Computed values

r2SCAN+rVV10 gives one Ar atom in glassy Hf2Si2O5N2 (at rest in the lowest-energy site of one cell, centered 2.55 Å from the nearest atom of the pristine glass, shortest contact Ar–O 2.77 Å) (remark: a learned potential made the glass) a harmonic wavenumber ν̃ of the highest-frequency guest mode in a rigid glass matrix of 240 cm^-1, a 2nd highest guest harmonic frequency in the frozen-host approximation of 150 cm^-1 and an ω_harm of the guest (3rd highest mode, fixed host) of 140 cm^-1. rev-vdW-DF2 gives formation of cyclo[C(CH3)(NCH3)N(CH3)Si]* and H* from cyclo[C(CH3)(NCH3)N(CH3)SiH]* on the Co(0001) facet (remark: not checked against measurements) a surface reaction energy ΔE, each adsorbate in its own cell of -0.40 eV. r²SCAN gives an O atom (bonded to 4 In; 3.45 Å from the defect) at an O vacancy (charge +2; the missing O was bonded to 4 In; nearest metals In at 2.1 Å, In at 2.4 Å, In at 2.6 Å, In at 3.1 Å and In at 3.1 Å) in amorphous In-Zn mixed oxide with a molar In-to-Zn ratio of 5:1 (remark: not checked against measurements; a learned potential made the glass; without the cell's charged background, about 0.2 eV higher per unit of positive charge; with the core hole its sign may differ) an initial-state ΔBE(O 1s) vs. the O mean in the defect-free film of -0.14 eV and a defect-induced initial-state shift in the O 1s binding energy of the same atom of 0.05 eV. binary-encounter-Bethe (BEB) theory on G0W0 levels//ωB97X-D3(BJ) predicts that gaseous VEtCl3 (name: trichloro(ethyl)vanadium) (remark: not checked against measurements) has a maximum total EI cross section of 19.6 Å² and an electron energy at the ionization cross section maximum of 72 eV. PBEsol gives the band of the Ta-Cl stretch of Cl bonded to Hf and Ta (mixed with the Ta-Cl stretch of Cl bonded to Ta; one mode per cell) at the reacting site after the step O-H* + TaCl5 → O-TaCl4* + HCl on hydroxylated monoclinic HfO2(-111), with 2.3 terminal OH and 2.3 bridging OH per nm² (1.3 nm² cell) (remark: the product may have lower forms) a mean length of the bonds involved in the stretch of 2.429 angstrom. r2SCAN+rVV10 gives the reaction Zr-O + H2S → Zr-SH + H-O of one molecule with one Zr-O bond in amorphous ZrO2 (at one 2.01 Å bond picked for a low transition state, with the attacked Zr bonded to 6 O, and the leaving O to 3 Zr at angles of 99° and 151° to the bond, in the product) (remark: a learned potential made the glass; other bonds change too; the attacked bond doesn't fully break) a Zr–O distance (attacked atom to leaving atom) of 2.20 angstrom, a r(Zr_attacked–S_molecule) of 2.98 angstrom, a distance d(S–H) between the molecule's S and the H being transferred of 2.31 angstrom and an O(leaving)–H(transferred) distance of 0.98 angstrom. ωB97M-V//r2SCAN+rVV10 gives MeOH adsorbed on hydroxylated α-Al2O3(0001), with 5.1 terminal OH and 5.1 bridging OH per nm² (non-dissociative adsorption, θ = 0.73 nm⁻²) (remark: not checked against measurements; a bond of the surface opens) an adsorption energy, defined as E(adsorbate/surface) − E(surface) − E(free adsorbate) of -1.07 eV. r²SCAN predicts that an ordered alloy formed by replacing 1 out of every 8 Ga atoms with Sc in gallium nitride (GaN) [No. 186] (wurtzite phase, neutral Ga7ScN8 cell with P3m1 symmetry, under uniaxial tensile stress in the [0001] direction) has a true stress at 1% elongation of 2.91 GPa, a true stress at 2.5% elongation of 7.31 GPa, a true stress at 5% elongation of 14.5 GPa, a true stress at 7.5% elongation of 21.1 GPa, a true stress at 10% elongation of 26.6 GPa and a true stress at 12.5% elongation of 30.0 GPa. r²SCAN predicts that Al substitution for Ta at the (10-12) TB in WC-type TaN (0.69 nm² per solute atom) (remark: not checked against measurements) has a Δ(2γ_int) per solute atom in the Rice-Wang model, solute at its most stable site on either fracture surface (negative = embrittling) of -1.67 eV, a work of separation with solute minus that without, per area (solute at the most stable site of either fracture surface) of -0.39 J m⁻² and a surface segregation energy from a substitutional site in bulk TaN, solute at its most stable site on either fracture surface (negative if bound) of -3.09 eV. ωB97M-V/SMD//B3LYP-D4 gives the cleavage of the In–O bond by H3PO4 in water for the InF2(H2O)-OIn(OH)2(H2O) cluster model of In2O3 (3 additional explicit water molecules, 1 M etchant, pathway in which the metal first binds the incoming group) (remark: this method missed its lab check; the metal has fewer neighbors than in many solids, so may react far more easily than its film; the metal may hold too few waters; ωB97M-V's barriers on metals are below measured ones; forms with a further bridge, which can be much lower, were left out) an electronic part (gas phase) of the Gibbs activation barrier at 25 °C of 1.7 kJ/mol, a continuum solvation component of the Gibbs free energy barrier at 25 °C of 33.8 kJ/mol, a ZPE contribution to ΔG‡ at 25 °C of -6.6 kJ/mol, a thermal enthalpy part of the Gibbs energy barrier at 25 °C of -4.4 kJ/mol and a −TΔS contribution to ΔG‡ at 25 °C of 9.0 kJ/mol. r²SCAN predicts that a Ga atom (bonded to 4 O; 3.67 Å from the defect) at interstitial H (charge +1; as a hydroxyl; nearest metals Ga at 2.3 Å, Ga at 2.5 Å, In at 2.7 Å, In at 2.8 Å and Ga at 3.3 Å) in amorphous In-Ga mixed oxide with a molar In-to-Ga ratio of 1:1 (remark: not checked against measurements; a learned potential made the glass; includes a lasting rearrangement of the glass; without the cell's charged background, about 0.2 eV higher per unit of positive charge; with the core hole its sign may differ) has an initial-state ΔBE(Ga 1s) vs. the Ga mean in the defect-free film of -0.24 eV and a defect-induced initial-state shift in the Ga 1s binding energy of the same atom of -0.09 eV. r²SCAN predicts that Si dangling-bond defect of the Si_2O≡Si type near the interface of HfO2 on Si(001) (0.6 Å into the Si from interface 2, the lower (001) face of Si against HfO2, total charge -1, reaction: Si-H + H in a bond of the channel → bare Si + H2) (remark: one path at one site in one model; the bonds that change differ from those named; an end point may not be fully relaxed; the path dips below its end; the reactants have a lower arrangement; the same calculation in HSE06 missed its lab check) has an energy of the final state relative to the initial state of 0.27 eV. r2SCAN+rVV10 gives the reaction Si-H* + Zr(MeCp)2Me(OMe) → Si-Zr(MeCp)2(OMe)* + CH4 (ligand exchange on a hydrogen-ended surface) on Si(100)-(2×1) with a monolayer of hydrogen (one H on every dimerized Si) (simulation cell of area 1.18 nm²) (remark: not checked against measurements; crowded by its periodic images) an activation energy from the adsorbed state of 1.22 eV, a transition-state energy relative to the separated reactants of 0.56 eV, a reverse barrier height measured from the adsorbed product state of 1.52 eV and an overall kinetic barrier (largest E_later − E_earlier over all pairs of states, counting desorption) of 1.22 eV. LDA gives Mg-Ti co-doped wurtzite AlN with 8.33% Mg and 8.33% Ti on the cation sites ((0001) film with εxx = εyy = -2% in the film plane, one Al40Mg4Ti4N48 SQS supercell, all dipoles reversed together via the layered hexagonal structure) (remark: not checked against measurements) an energy barrier for polarization reversal of 446.1 meV per formula unit, an energy of the switched state relative to the initial state, with the dopant sites unchanged of 5.6 meV per formula unit and a half the switched polarization along c of 140.7 μC/cm2. r²SCAN gives an O atom (bonded to 1 In, 1 Ga and 2 Zn; 3.24 Å from the defect) at an O vacancy holding one H (charge +1; as H on metal; the missing O was bonded to 1 Ga and 2 Zn; nearest metals Ga at 1.8 Å, Zn at 2.1 Å, Zn at 2.8 Å, Zn at 3.2 Å and Zn at 3.3 Å) in amorphous phase of In-Ga-Zn-O with 1:1:4 cation stoichiometry (remark: not checked against measurements; a learned potential made the glass; without the cell's charged background, about 0.2 eV higher per unit of positive charge; with the core hole its sign may differ) an initial-state ΔBE(O 1s) vs. the O mean in the defect-free film of 0.38 eV and a defect-induced initial-state shift in the O 1s binding energy of the same atom of 0.09 eV. r2SCAN molecular dynamics gives a recoiling P atom in InP [F-43m] (bonded to 4 In, 144-atom cell at 0 K, kicked about 3° off [100], 52° from pointing at a bonded neighbour, on a line that passes 1.9 Å from the In atom 4.5 Å ahead) (remark: not checked against measurements; from the kinematics of one head-on collision with a free atom) a threshold H ion energy for any lasting displacement damage of 85.2 eV, a threshold He ion energy for any lasting displacement damage of 25.7 eV, a threshold B ion energy for any lasting displacement damage of 13.6 eV, a threshold F ion energy for any lasting displacement damage of 11.0 eV, a threshold Ar ion energy for any lasting displacement damage of 10.6 eV and a threshold As ion energy for any lasting displacement damage of 12.6 eV. r²SCAN gives H interstitial close to the Ge(110)/GeO2 interface (Δz = 7.7 Å into Ge from interface 1, 2 Ge bonded in the +1 state, 1 Ge in the -1 state) (remark: one site in one model; its depth differs with its charge; the same calculation in HSE06 missed its lab check) an energy of the +1/-1 charge transition level above the valence-band maximum of germanium of 0.19 eV. r²SCAN gives an O atom (bonded to 2 In, 1 Ga and 1 Zn; 2.98 Å from the defect) at an O vacancy holding two H (charge 0; as one H on metal and a hydroxyl; the missing O was bonded to 3 In; nearest metals In at 2.0 Å, In at 2.2 Å, In at 2.3 Å, Zn at 3.0 Å and In at 3.2 Å) in non-crystalline InGaZnO4 (remark: not checked against measurements; a learned potential made the glass; includes a lasting rearrangement of the glass; with the core hole its sign may differ) an initial-state ΔBE(O 1s) vs. the O mean in the defect-free film of 0.12 eV and a defect-induced initial-state shift in the O 1s binding energy of the same atom of 0.44 eV. DD-r2SCAN predicts that Y on Ti's site in rutile TiO2 [P42/mnm] (net spin 1 μB at charge 0 and 0 μB at charge -1) (remark: depends on the cell's size; the host also self-traps holes; from an extrapolated curve; such barriers missed their lab check, and real ones can be far lower) has a classical activation energy for hole capture at charge -1, from the CC diagram of 0.15 eV and a Marcus hole-capture barrier, q = -1 of 0.16 eV. HSE06 predicts that Er on Cd's site in wurtzite CdS [P63mc] has a minimum Er–S interatomic distance in charge state +1 of 2.59 angstrom and an off-center distance of the Er dopant, charge state +1 of 0.06 angstrom. r2SCAN+rVV10//rev-vdW-DF2 gives the reaction 2 Pt(s) + SiH(CH3)3(g) → Pt2Si(s) + 1/2 C(s) + 5/2 CH4(g) (remark: not checked against measurements) a reaction energy (electronic) of -2.58 eV, a Gibbs free energy of reaction at 200 °C and 1 bar partial pressure of each gas of -3.30 eV, a Gibbs free energy of reaction at 300 °C and 1 bar partial pressure of each gas of -3.45 eV and a Gibbs free energy of reaction at 400 °C and 1 bar partial pressure of each gas of -3.59 eV. r²SCAN predicts that an O atom (bonded to 4 Zn; 2.85 Å from the defect) at an O vacancy holding one H (charge +1; as H on metal; the missing O was bonded to 3 In and 2 Zn; nearest metals Zn at 1.9 Å, In at 2.1 Å, In at 2.5 Å, In at 2.7 Å and Zn at 2.7 Å) in amorphous In-Zn mixed oxide with a molar In-to-Zn ratio of 1:2 (remark: such values missed their lab check; a learned potential made the glass) has a C_Q(¹⁷O) of 1.65 MHz and an EFG asymmetry parameter η of 0.46. r2SCAN+rVV10//rev-vdW-DF2 predicts that the reaction Sc(Me-amd)(Cp)* → Sc(Cp)* + Me-amd* on Sc/Si-terminated ScSi(010) (axes c < a < b) (Me-amd: N,N'-dimethylacetamidinate) (remark: this method puts whole depositions too far uphill) has a surface reaction energy ΔE, each adsorbate in its own cell of 1.28 eV. r2SCAN-D4/SMD//B3LYP-D4 gives In–O bond cleavage in In(OH)F(H2O)-OIn(OH)2(H2O) (a cluster model of In2O3) by HF together with H3O⁺ in aqueous solution (microsolvated by 3 additional H2O, c(preassociated etchant) = 1 mol/L, entering ligand first adds to the metal center) (remark: this method missed its lab check; a structure keeps a stray imaginary mode; includes the metal's uptake of water; the metal may hold too few waters; forms with a further bridge, which can be much lower, were left out) a ΔG of TS2 relative to the separated reactants (In–O formation and In–O cleavage, 25 °C) of -104.2 kJ/mol. TASK on r2SCAN geometries predicts that Ge_Sn-doped Zn2SnO4 (P4122) at 25% site fraction, 3.1×10²¹ Ge/cm³ (neutral dopants arranged periodically, fixed undoped r2SCAN cell, without spin-orbit interaction) (remark: not checked against measurements) has a relative conduction band velocity at EF assuming one electron per dopant (doped over undoped, with the dopant-array band-folding correction) of 1.01, an unfolded conduction-band spectral weight at the Fermi level expected for one electron per dopant of 98 %, a Ge contribution to the conduction band at the energy reached by filling it with one electron per dopant of 5.2 % and a contribution of the replaced host atom to the conduction band before doping, at the Fermi level for one electron per dopant of 6.4 %. rev-vdW-DF2 gives MoI4 adsorbed on the Mo(110) surface precovered with 3.6 × 10^14 C2H5/cm² (A = 1.12 nm²) (remark: an adsorbed state may be short-lived; it may split as it lands) a sum of net atomic Bader charges over the adsorbate of -1.13 e, an adsorbate-induced work function change of 1.22 eV and a highest harmonic wavenumber of the adsorbate of 200 cm^-1. r2SCAN with HSE06 band edges predicts that Fe on Si's site in ZrSiO4 [I41/amd] (remark: less sure for a partly filled d or f shell; the host's gap may be too narrow; this method missed its lab check) has a trap level Et − Ev (-1/-2) of 5.14 eV and a trap depth Ec − Et (-1/-2) of 1.31 eV. ωB97X-D3(BJ) predicts that an intermediate of the gas-phase ligand exchange Sc(N(CH3)2)3 + Zn(C2H5)2 → Sc(N(CH3)2)2(C2H5) + Zn(N(CH3)2)(C2H5) (singlet state, after bond formation but before bond cleavage) has a S − ΣS(free reactants) at 298 K, 1 bar of -193.5 J/(mol K) and a Hirshfeld group charge Q of the atoms originating from the first reactant of -0.06 e. rev-vdW-DF2 predicts that CH3C(CH2)CH2 adsorbed on Al-terminated Ni2Al3(10-11) (remark: this method missed its lab check) has an E_f (vs. CH4(g), H2(g)) of 2.12 eV. r2SCAN+rVV10 gives the band of the Si-O stretch of OH bonded to Si (the lower in wavenumber of 2 such; one mode per cell) at the reacting site after the step O-SiMe3* + SiH(NMe2)3 → O-SiH(NMe2)2* + SiMe3(NMe2) (earlier: SiMe3(NMe2) binds at O-H and loses NMe2 as HNMe2) on α-cristobalite SiO2(101) with 4.9 single silanols per nm² (1.6 nm² cell) (remark: such values missed their lab check in r2SCAN+rVV10; the product may have lower forms) a wave number (harmonic) of 913 cm^-1 and a ν̃_harm with H replaced by ²H of 914 cm^-1. r2SCAN with semicore states predicts that an O atom (bonded to 3 In and 1 Ga at 2.01 to 2.19 Å) in amorphous phase of In-Ga-Zn-O with 3:1:1 cation stoichiometry (defect-free quenched configuration #5) (remark: such values missed their lab check; a learned potential made the glass) has a C_Q(¹⁷O) of -1.17 MHz. PBEsol predicts that Pca2₁ Hf0.5Zr0.5O2 with 6.25% Al on cation sites and 3.12% F on anion sites (zero stress, one Hf15Zr15Al2O62F2 special quasirandom structure (SQS)) (remark: not checked against measurements) has an average high-frequency dielectric constant ε∞ of 5.14.